Within Boltzmann equation in PET-MAD, on a structure that the potential relaxed and DFT didn't, AgAlGe2P4 (space group I-42m) (temperature: 300) is found to have a coherence (tunnelling) conductivity normalised to total κ$_{L}$ at 300 K (BTE, MLIP force constants) of 0.89 %, a Γ$_{4ph}$/Γ$_{total}$ of heat-carrying modes (300 K, BTE, ML potential) of 9.2 %, a κ-weighted median phonon MFP (MLIP, BTE, 300 K) of 166.4 nm, a κ$_{L}$ along a at 300 K (MLIP, BTE) of 12.21 W m⁻¹ K⁻¹, a b-axis lattice thermal conductivity at 300 K (machine-learned interatomic potential, phonon BTE) of 12.21 W m⁻¹ K⁻¹ and a lattice thermal conductivity along [001] at 300 K obtained by solving the BTE with MLIP force constants of 9.72 W m⁻¹ K⁻¹.

Within Boltzmann equation in PET-MAD, on a structure that the potential relaxed and DFT didn't, Ca1 Ga2 P2 (space group R$\bar{3}$m, #166) (temperature: 300) is found to have a coherence (tunnelling) conductivity normalised to total κ$_{L}$ at 300 K (BTE, MLIP force constants) of 1.00 %, a Γ$_{4ph}$/Γ$_{total}$ of heat-carrying modes (300 K, BTE, ML potential) of 6.0 %, a κ-weighted median phonon MFP (MLIP, BTE, 300 K) of 35.5 nm, a κ$_{L}$ along a at 300 K (MLIP, BTE) of 9.92 W m⁻¹ K⁻¹, a b-axis lattice thermal conductivity at 300 K (machine-learned interatomic potential, phonon BTE) of 9.92 W m⁻¹ K⁻¹ and a lattice thermal conductivity along [001] at 300 K obtained by solving the BTE with MLIP force constants of 9.27 W m⁻¹ K⁻¹.

scheelite HfGeO$_{4}$ (temperature: 300) was studied in Boltzmann equation in PET-MAD, on a structure that the potential relaxed and DFT didn't, where its coherence (tunnelling) conductivity normalised to total κ$_{L}$ at 300 K (BTE, MLIP force constants) equals 2.86 %, its Γ$_{4ph}$/Γ$_{total}$ of heat-carrying modes (300 K, BTE, ML potential) equals 2.4 %, its κ-weighted median phonon MFP (MLIP, BTE, 300 K) equals 51.7 nm, its κ$_{L}$ along a at 300 K (MLIP, BTE) equals 13.80 W m⁻¹ K⁻¹, its b-axis lattice thermal conductivity at 300 K (machine-learned interatomic potential, phonon BTE) equals 13.80 W m⁻¹ K⁻¹ and its lattice thermal conductivity along [001] at 300 K obtained by solving the BTE with MLIP force constants equals 8.21 W m⁻¹ K⁻¹.

Within Boltzmann equation in PET-MAD, on a structure that the potential relaxed and DFT didn't, Mg1 S1 (space group Fm$\bar{3}$m, #225) (temperature: 300) is found to have a coherence (tunnelling) conductivity normalised to total κ$_{L}$ at 300 K (BTE, MLIP force constants) of 1.00 %, a Γ$_{4ph}$/Γ$_{total}$ of heat-carrying modes (300 K, BTE, ML potential) of 20.3 %, a κ-weighted median phonon MFP (MLIP, BTE, 300 K) of 20.4 nm, a κ$_{L}$ along a at 300 K (MLIP, BTE) of 17.85 W m⁻¹ K⁻¹, a b-axis lattice thermal conductivity at 300 K (machine-learned interatomic potential, phonon BTE) of 17.85 W m⁻¹ K⁻¹ and a lattice thermal conductivity along [001] at 300 K obtained by solving the BTE with MLIP force constants of 17.85 W m⁻¹ K⁻¹.

Cu1 O4 W1 (space group P$\bar{1}$, #2) (temperature: 300) was studied in Boltzmann equation in PET-OMat, on a structure that the potential relaxed and DFT didn't, where its coherence (tunnelling) conductivity normalised to total κ$_{L}$ at 300 K (BTE, MLIP force constants) equals 3.20 %, its Γ$_{4ph}$/Γ$_{total}$ of heat-carrying modes (300 K, BTE, ML potential) equals 7.8 %, its κ-weighted median phonon MFP (MLIP, BTE, 300 K) equals 36.9 nm, its κ$_{L}$ along a at 300 K (MLIP, BTE) equals 5.46 W m⁻¹ K⁻¹, its b-axis lattice thermal conductivity at 300 K (machine-learned interatomic potential, phonon BTE) equals 4.28 W m⁻¹ K⁻¹ and its lattice thermal conductivity along [001] at 300 K obtained by solving the BTE with MLIP force constants equals 9.00 W m⁻¹ K⁻¹.

B1 Be2 Cu1 S4 (space group I$\bar{4}$2m, #121) (temperature: 300) was studied in Boltzmann equation in PET-MAD, on a structure that the potential relaxed and DFT didn't, where its coherence (tunnelling) conductivity normalised to total κ$_{L}$ at 300 K (BTE, MLIP force constants) equals 1.09 %, its Γ$_{4ph}$/Γ$_{total}$ of heat-carrying modes (300 K, BTE, ML potential) equals 7.7 %, its κ-weighted median phonon MFP (MLIP, BTE, 300 K) equals 187.5 nm, its κ$_{L}$ along a at 300 K (MLIP, BTE) equals 18.85 W m⁻¹ K⁻¹, its b-axis lattice thermal conductivity at 300 K (machine-learned interatomic potential, phonon BTE) equals 18.85 W m⁻¹ K⁻¹ and its lattice thermal conductivity along [001] at 300 K obtained by solving the BTE with MLIP force constants equals 18.80 W m⁻¹ K⁻¹.

Within Boltzmann equation in PET-OMat, on a structure that the potential relaxed and DFT didn't, Ge1 Ni2 O4 (space group Fd$\bar{3}$m, #227) (temperature: 300) is found to have a coherence (tunnelling) conductivity normalised to total κ$_{L}$ at 300 K (BTE, MLIP force constants) of 2.00 %, a Γ$_{4ph}$/Γ$_{total}$ of heat-carrying modes (300 K, BTE, ML potential) of 3.0 %, a κ-weighted median phonon MFP (MLIP, BTE, 300 K) of 124.1 nm, a κ$_{L}$ along a at 300 K (MLIP, BTE) of 28.69 W m⁻¹ K⁻¹, a b-axis lattice thermal conductivity at 300 K (machine-learned interatomic potential, phonon BTE) of 28.69 W m⁻¹ K⁻¹ and a lattice thermal conductivity along [001] at 300 K obtained by solving the BTE with MLIP force constants of 28.69 W m⁻¹ K⁻¹.

Ba6PbO8 (space group Fm-3m) (temperature: 300) was studied in Boltzmann equation in PET-MAD, on a structure that the potential relaxed and DFT didn't, where its coherence (tunnelling) conductivity normalised to total κ$_{L}$ at 300 K (BTE, MLIP force constants) equals 25.56 %, its Γ$_{4ph}$/Γ$_{total}$ of heat-carrying modes (300 K, BTE, ML potential) equals 11.0 %, its κ-weighted median phonon MFP (MLIP, BTE, 300 K) equals 3.8 nm, its κ$_{L}$ along a at 300 K (MLIP, BTE) equals 1.51 W m⁻¹ K⁻¹, its b-axis lattice thermal conductivity at 300 K (machine-learned interatomic potential, phonon BTE) equals 1.51 W m⁻¹ K⁻¹ and its lattice thermal conductivity along [001] at 300 K obtained by solving the BTE with MLIP force constants equals 1.51 W m⁻¹ K⁻¹.

Within Boltzmann equation in PET-MAD, on a structure that the potential relaxed and DFT didn't, Ba1 Cu6 O4 (space group Pnna, #52) (temperature: 300) is found to have a coherence (tunnelling) conductivity normalised to total κ$_{L}$ at 300 K (BTE, MLIP force constants) of 51.93 %, a Γ$_{4ph}$/Γ$_{total}$ of heat-carrying modes (300 K, BTE, ML potential) of 16.3 %, a κ-weighted median phonon MFP (MLIP, BTE, 300 K) of 2.6 nm, a κ$_{L}$ along a at 300 K (MLIP, BTE) of 0.60 W m⁻¹ K⁻¹, a b-axis lattice thermal conductivity at 300 K (machine-learned interatomic potential, phonon BTE) of 0.81 W m⁻¹ K⁻¹ and a lattice thermal conductivity along [001] at 300 K obtained by solving the BTE with MLIP force constants of 0.74 W m⁻¹ K⁻¹.

Within Boltzmann equation in PET-OMat, on a structure that the potential relaxed and DFT didn't, Mg1 Ni1 O2 (space group R$\bar{3}$m, #166) (temperature: 300) is found to have a coherence (tunnelling) conductivity normalised to total κ$_{L}$ at 300 K (BTE, MLIP force constants) of 1.48 %, a Γ$_{4ph}$/Γ$_{total}$ of heat-carrying modes (300 K, BTE, ML potential) of 7.0 %, a κ-weighted median phonon MFP (MLIP, BTE, 300 K) of 37.0 nm, a κ$_{L}$ along a at 300 K (MLIP, BTE) of 22.34 W m⁻¹ K⁻¹, a b-axis lattice thermal conductivity at 300 K (machine-learned interatomic potential, phonon BTE) of 22.34 W m⁻¹ K⁻¹ and a lattice thermal conductivity along [001] at 300 K obtained by solving the BTE with MLIP force constants of 18.93 W m⁻¹ K⁻¹.

Ge1 Li2 Mg2 Se1 (space group R$\bar{3}$m, #166) (temperature: 300) was studied in Boltzmann equation in PET-MAD, on a structure that the potential relaxed and DFT didn't, where its coherence (tunnelling) conductivity normalised to total κ$_{L}$ at 300 K (BTE, MLIP force constants) equals 4.64 %, its Γ$_{4ph}$/Γ$_{total}$ of heat-carrying modes (300 K, BTE, ML potential) equals 6.1 %, its κ-weighted median phonon MFP (MLIP, BTE, 300 K) equals 24.2 nm, its κ$_{L}$ along a at 300 K (MLIP, BTE) equals 4.69 W m⁻¹ K⁻¹, its b-axis lattice thermal conductivity at 300 K (machine-learned interatomic potential, phonon BTE) equals 4.69 W m⁻¹ K⁻¹ and its lattice thermal conductivity along [001] at 300 K obtained by solving the BTE with MLIP force constants equals 4.33 W m⁻¹ K⁻¹.

Within Boltzmann equation in PET-MAD, on a structure that the potential relaxed and DFT didn't, Al2 Se1 Sn1 (space group I$\bar{4}$2d, #122) (temperature: 300) is found to have a coherence (tunnelling) conductivity normalised to total κ$_{L}$ at 300 K (BTE, MLIP force constants) of 1.24 %, a Γ$_{4ph}$/Γ$_{total}$ of heat-carrying modes (300 K, BTE, ML potential) of 13.4 %, a κ-weighted median phonon MFP (MLIP, BTE, 300 K) of 179.0 nm, a κ$_{L}$ along a at 300 K (MLIP, BTE) of 8.95 W m⁻¹ K⁻¹, a b-axis lattice thermal conductivity at 300 K (machine-learned interatomic potential, phonon BTE) of 8.95 W m⁻¹ K⁻¹ and a lattice thermal conductivity along [001] at 300 K obtained by solving the BTE with MLIP force constants of 7.69 W m⁻¹ K⁻¹.

Within Boltzmann equation in PET-MAD, on a structure that the potential relaxed and DFT didn't, Zn2SnGe2As2Se (space group P-4m2) (temperature: 300) is found to have a coherence (tunnelling) conductivity normalised to total κ$_{L}$ at 300 K (BTE, MLIP force constants) of 0.53 %, a Γ$_{4ph}$/Γ$_{total}$ of heat-carrying modes (300 K, BTE, ML potential) of 11.1 %, a κ-weighted median phonon MFP (MLIP, BTE, 300 K) of 139.7 nm, a κ$_{L}$ along a at 300 K (MLIP, BTE) of 17.36 W m⁻¹ K⁻¹, a b-axis lattice thermal conductivity at 300 K (machine-learned interatomic potential, phonon BTE) of 17.36 W m⁻¹ K⁻¹ and a lattice thermal conductivity along [001] at 300 K obtained by solving the BTE with MLIP force constants of 12.52 W m⁻¹ K⁻¹.

Cu1 Te3 Th1 Tl1 (space group Cmcm, #63) (temperature: 300) was studied in Boltzmann equation in PET-MAD, on a structure that the potential relaxed and DFT didn't, where its coherence (tunnelling) conductivity normalised to total κ$_{L}$ at 300 K (BTE, MLIP force constants) equals 8.25 %, its Γ$_{4ph}$/Γ$_{total}$ of heat-carrying modes (300 K, BTE, ML potential) equals 17.4 %, its κ-weighted median phonon MFP (MLIP, BTE, 300 K) equals 12.3 nm, its κ$_{L}$ along a at 300 K (MLIP, BTE) equals 1.20 W m⁻¹ K⁻¹, its b-axis lattice thermal conductivity at 300 K (machine-learned interatomic potential, phonon BTE) equals 0.33 W m⁻¹ K⁻¹ and its lattice thermal conductivity along [001] at 300 K obtained by solving the BTE with MLIP force constants equals 0.93 W m⁻¹ K⁻¹.

Within Boltzmann equation in PET-MAD, on a structure that the potential relaxed and DFT didn't, Bi2 Mg1 O6 (space group P321, #150) (temperature: 300, grain: 50) is found to have a coherence (tunnelling) conductivity normalised to total κ$_{L}$ at 300 K (BTE, MLIP force constants) of 8.76 %, a Γ$_{4ph}$/Γ$_{total}$ of heat-carrying modes (300 K, BTE, ML potential) of 3.4 %, a κ-weighted median phonon MFP (MLIP, BTE, 300 K) of 50.2 nm, a κ$_{L}$ along a at 300 K (MLIP, BTE) of 3.83 W m⁻¹ K⁻¹, a b-axis lattice thermal conductivity at 300 K (machine-learned interatomic potential, phonon BTE) of 3.83 W m⁻¹ K⁻¹ and a lattice thermal conductivity along [001] at 300 K obtained by solving the BTE with MLIP force constants of 3.79 W m⁻¹ K⁻¹.

Within Boltzmann equation in PET-MAD, on a structure that the potential relaxed and DFT didn't, Au2 S2 Sn1 (space group P2$_{1}$/c, #14) (temperature: 300) is found to have a coherence (tunnelling) conductivity normalised to total κ$_{L}$ at 300 K (BTE, MLIP force constants) of 37.00 %, a Γ$_{4ph}$/Γ$_{total}$ of heat-carrying modes (300 K, BTE, ML potential) of 17.0 %, a κ-weighted median phonon MFP (MLIP, BTE, 300 K) of 5.0 nm, a κ$_{L}$ along a at 300 K (MLIP, BTE) of 0.24 W m⁻¹ K⁻¹, a b-axis lattice thermal conductivity at 300 K (machine-learned interatomic potential, phonon BTE) of 0.28 W m⁻¹ K⁻¹ and a lattice thermal conductivity along [001] at 300 K obtained by solving the BTE with MLIP force constants of 0.32 W m⁻¹ K⁻¹.